DFT results

compound & symmetry & case & functional & remark & result \\
\hline
amorphous Ta$_{2}$O$_{5}$ bearing 4.7 OH per nm², with adsorbed HCl & - & molecular adsorption, coverage 0.79 nm⁻² & r2SCAN+rVV10 & one small patch, and a learned potential made the glass; the surface is metastable, as it has a lower form; at best metastable, as a reacted form is lower in r2SCAN+rVV10 & deformation energy of the surface 0.05 eV; deformation energy of the adsorbate 0.03 eV; interaction energy of the deformed adsorbate and surface -0.56 eV; nonlocal dispersion term of the adsorption energy -0.16 eV; zero-point energy change on adsorption 0.05 eV; highest harmonic wavenumber of the adsorbate 2428 cm-1 \\
a single Mo adatom on Cu(100) with Si in a quarter of its top layer & - & - & transition-state theory on r2SCAN+rVV10 & not checked against measurements; the adatom is metastable, as it's lower once it enters or rearranges the surface; functionals disagree on its spin; the added element's arrangement is assumed & rate per path of hopping in the easiest direction (25 °C) 0.58 s⁻¹; rate per path of hopping in the easiest direction (100 °C) 220 s⁻¹; rate per path of hopping in the easiest direction (250 °C) 190000 s⁻¹; rate per path of hopping in the easiest direction (400 °C) 8.1e+06 s⁻¹ \\
WSi$_{2}$ & I4/mmm & suspended (110)-oriented film, 0.68 nm in thickness,, 3 atomic layers thick, top surface covered by an ordered chlorine overlayer at 5.6 atoms nm⁻², T = 300 K, current ∥ [1$\bar{1}$$\bar{1}$] & DFT-r2SCAN & not checked against measurements; magnetic here, unlike the bulk, perhaps spuriously & ballistic conductance per width (Fermi level shifted by -0.2 eV) 4.45 G₀/nm; ballistic conductance per width (Fermi level shifted by -0.1 eV) 4.05 G₀/nm; ballistic conductance per width (Fermi level shifted by +0.1 eV) 4.52 G₀/nm; ballistic conductance per width (Fermi level shifted by +0.2 eV) 3.89 G₀/nm \\
gaseous GaMe2(acac) & - & name: (acetylacetonato)dimethylgallium & binary-encounter-Bethe (BEB) theory on Hartree-Fock orbitals with an ωB97M-V threshold & not checked against measurements & total electron-impact ionization cross section at 70 eV 21.9 Å²; total electron-impact ionization cross section at 100 eV 21.8 Å²; total electron-impact ionization cross section at 200 eV 17.9 Å²; total electron-impact ionization cross section at 500 eV 10.9 Å²; total electron-impact ionization cross section at 1000 eV 6.73 Å² \\
monoclinic HfO$_{2}$ & - & zirconium dopant on a hafnium site, electrically neutral & DFT-r2SCAN & - & distance from Zr to O (the 4th nearest O) 2.15 Å; stretching force constant between Zr and O (the 4th nearest O) 3.7 eV/Å²; distance from Zr to O (the 5th nearest O) 2.18 Å; stretching force constant between Zr and O (the 5th nearest O) 3.6 eV/Å²; distance from Zr to O (the 6th nearest O) 2.25 Å; stretching force constant between Zr and O (the 6th nearest O) 1.7 eV/Å² \\
Mo native oxide, modeled as a-MoO$_{3}$ with 4.1 OH/nm² & - & reaction O-H* + MoO2Cl2 → O-MoO2Cl* + HCl at a full inhibitor layer of 3-hexyne (bound by hexyne + H* → C6H11*; 2.7 per nm²), surface cell area 1.46 nm² & r2SCAN+rVV10 & not checked against measurements; one patch of a glass that a learned potential made; the separated products may be too high & reaction energy (from the separated reactants to the separated products) 0.55 eV \\
amorphous InGaZnO$_{4}$ & - & O atom (bonded to 2 In, 1 Ga and 1 Zn; 2.99 Å from the defect) at an O vacancy holding two H (charge +2; as one H on metal and a hydroxyl; the missing O was bonded to 1 In, 1 Ga and 1 Zn; nearest metals Ga at 1.8 Å, In at 2.4 Å, Zn at 2.5 Å, Zn at 3.0 Å and Ga at 3.6 Å) & HSE06 on r2SCAN geometries & such values missed their lab check; a learned potential made the glass & quadrupole coupling C_Q of ¹⁷O -2.12 MHz \\
NiSi$_{2}$ & - & type-B ledge (close-packed, with a triangular microfacet as its riser) on the (111)-oriented surface, C1 (fluorite) structure, non-reconstructed stepped (331) surface, whole Si-Ni-Si sandwich outermost, stoichiometric one-layer steps between 7.7 Å terraces, energetically most favourable edge in PBEsol halfway between the chemical potential limits, edge coordination down to 6 at Ni & DFT-PBEsol & - & lowering of the step energy by relaxation (per period) 132 meV; number of missing neighbours per period (within 2.80 Å, beyond the terraces') 1.33; step period 3.81 Å; step height 3.11 Å \\
isolated neutral Ru–Ag atom pair & - & lowest potential curve found, separated-atom asymptote set to zero & scalar-relativistic CCSD(T) & not checked against measurements; less sure, as one determinant describes the pair poorly & interaction energy (0.5 Å apart) 2971.3 eV \\
the reaction TaF2* → TaF* + F* on N-terminated ε-TaN(10-11) & - & - & optB88-vdW//rev-vdW-DF2 & the same calculation in rev-vdW-DF2 missed its lab check & activation barrier from the adsorbed reactant 0.64 eV \\
α-cristobalite SiO2(101) with 4.9 single silanols per nm² & - & reaction O-Zr(NMe2)3* + H → O-Zr(NMe2)2* + HNMe2 (ligand's removal by a hydrogen atom; following O-H* + Zr(NMe2)4 → O-Zr(NMe2)3* + HNMe2; the grafted Zr is bonded to one O and one OH of the surface), 1.63 nm² cell & HSE06-D3(BJ)//r2SCAN+rVV10 & not checked against measurements; a lower path may exist & transition-state energy (relative to the separated reactants) -0.30 eV \\
reaction Rh(C2H4)2(acac)(g) + 9/2 CH3OH(g) → Rh(s) + Hacac(g) + 9/2 HCHO(g) + 4 CH4(g) & - & Hacac: acetylacetone (enol), acac: acetylacetonate & optB88-vdW//rev-vdW-DF2 & this method missed its lab check, putting depositions too far uphill & electronic reaction energy 0.39 eV; reaction free energy with each gas at 1 bar (200 °C) -2.85 eV; reaction free energy with each gas at 1 bar (300 °C) -3.40 eV; reaction free energy with each gas at 1 bar (400 °C) -3.94 eV \\
cubic Sc$_{2}$O$_{3}$ & - & fluorine dopant on an oxygen site & DD-RSH-CAM & - & distance from the F atom to its nearest neighbour, Sc (charge +1) 2.18 Å; displacement of the F atom from the lattice site (charge +1) 0.06 Å; distance from the F atom to its nearest neighbour, Sc (charge 0) 2.20 Å; displacement of the F atom from the lattice site (charge 0) 0.05 Å; distance from the F atom to its nearest neighbour, Sc (charge -1) 2.08 Å; displacement of the F atom from the lattice site (charge -1) 0.28 Å \\
ZnCl⁻ + Cl dissociation channel of electron attachment to an isolated ZnCl$_{2}$ molecule & - & - & ωB97M-V//ωB97X-D3(BJ) & not checked against measurements & thermochemical threshold energy at 0 K 2.25 eV \\
epitaxial Ta film lattice-matched in plane to bare cubic TaN(100) & - & - & rev-vdW-DF2 & the same calculation in r2SCAN+rVV10 missed its lab check on wetting; a layer relaxed to another structure in this method; a soft, vacancy-free slab, unlike the real crystal; the slab's layers can slide, which moves energies by 0.2 eV & energy per atom to add monolayer 3 from the unstrained bulk metal -0.08 eV \\
tausonite (SrTiO$_{3}$) & - & ruthenium dopant on a titanium site & DD-RSH-CAM & - & distance from the Ru atom to its nearest neighbour, O (charge +1) 1.93 Å; displacement of the Ru atom from the lattice site (charge +1) 0.00 Å; distance from the Ru atom to its nearest neighbour, O (charge 0) 1.92 Å; displacement of the Ru atom from the lattice site (charge 0) 0.00 Å; distance from the Ru atom to its nearest neighbour, O (charge -1) 2.00 Å; displacement of the Ru atom from the lattice site (charge -1) 0.00 Å \\
the reaction Mo(N(CH3)2)4(NH2)* → Mo(HN(CH3)2)(N(CH3)2)3(NH)* on Mo/N-terminated β-Mo2N(001) & - & - & optB88-vdW//rev-vdW-DF2 & the same calculation in rev-vdW-DF2 missed its lab check & activation barrier from the adsorbed reactant 1.25 eV \\
reaction ZrH$_{2}$F(g) → ZrHF(g) + H(g) & - & - & r2SCAN-D4//ωB97X-D3(BJ) & not checked against measurements & bond dissociation energy at 0 K 3.04 eV \\
aqueous cleavage of the Si-Si bond of SiH(OH)-SiH2 in the ring SiH(OH)(SiH2)3 (a cluster model of amorphous silicon) by F⁻ & - & 3 additional explicit water molecules, 1 M etchant, associative mechanism & ωB97M-V/SMD//B3LYP-D4 & this method missed its lab check; the change with temperature is unreliable & Gibbs energy barrier at 80 °C (largest rise from the reactants or any minimum reached first) 45.5 kJ/mol; log10 of the Eyring rate per bond in s⁻¹ (80 °C, 1 mol/L of etchant) 6.1 \\
gaseous PtCp & - & name: (cyclopentadienyl)platinum & ωB97M-V//ωB97X-D3(BJ) & not checked against measurements & adiabatic electron affinity 1.44 eV \\
paratellurite (TeO$_{2}$) & - & antimony dopant on a tellurium site & G0W0 from r2SCAN + r2SCAN relaxation energies & the host's gap may be too narrow; not converged with the cell's size; not checked against measurements & transition level above valence band (+1/-1) 1.27 eV \\
isolated neutral Rb–Hg atom pair & - & lowest electronic state found, classical scattering, repulsive part of the potential, vs. center-of-mass energy & scalar-relativistic Hartree-Fock & not checked against measurements & momentum-transfer cross section (at 100 eV) 5.48 Å²; momentum-transfer cross section (at 300 eV) 3.46 Å²; momentum-transfer cross section (at 1000 eV) 1.97 Å²; momentum-transfer cross section (at 3000 eV) 1.08 Å² \\
amorphous 1:3:2 indium-gallium-zinc oxide & - & Ga atom (neighbours O at 1.82, 1.87 and 1.90 Å; H at 1.73 Å; nearest metal Ga at 2.59 Å; 1.63 Å from the defect) at an O vacancy holding one H (charge 0; as H on metal; the missing O was bonded to 2 Ga and 1 Zn; nearest metals Ga at 1.6 Å, Ga at 1.9 Å, Zn at 2.2 Å, Ga at 3.2 Å and Ga at 3.3 Å) & HSE06 on r2SCAN geometries & not checked against measurements; a learned potential made the glass; this method's Ga and In couplings were 30 to 70% too small in two measured radicals; the isotropic part lacks core polarization; this form is never the stable one in HSE06 & isotropic ⁶⁹Ga hyperfine coupling 174 MHz; principal ⁶⁹Ga hyperfine value (smallest in size) 142 MHz; principal ⁶⁹Ga hyperfine value (middle in size) 145 MHz; principal ⁶⁹Ga hyperfine value (largest in size) 234 MHz \\
gas-phase dissociative electron attachment e⁻ + (SiMeCl2)2 → CH3SiCl2SiCl2 + CH3⁻ & - & parent molecule: 1,1,2,2-tetrachloro-1,2-dimethyldisilane & B2GP-PLYP-D3(BJ)//ωB97X-D3(BJ) & not checked against measurements & thermochemical threshold energy at 0 K 3.79 eV \\